Calculated properties

TiMo3Al2C2 (P3m1) by PBEsol -> volume 13.1 Å³/atom
Ni (Fm-3m) by LDA (VWN) (remark: doubtful) -> largest spin moment on one atom 0.000 μB; vs lab value: ordered moment 0.6 μB (fcc, for Ni, 0 K, neutron diffraction)
Pt1 S2 Se2 V1 (P3m1) by LDA -> net moment 0.17 μB/atom
InGaS2 (P63mc) by r2SCAN+rVV10 -> volume 23.9 Å³/atom
Al1 Cu1 O12 Sb4 (P2/m) by PBE+U (remark: doubtful) -> spin polarisation near the Fermi level -66.47 %
OsAl2 (I4/mmm) by PET-OMAD-S (machine-learned potential) -> volume 13.8 Å³/atom
Mg4SSeTe2 (P-42m), -1% biaxial strain in the (001) plane by PBEsol -> energy relative to the unstrained cell 0.693 meV/atom, mean in-plane stress, positive in tension -0.388 GPa
N8 Si3 Zr3 (R3) by PBEsol -> volume 11.6 Å³/atom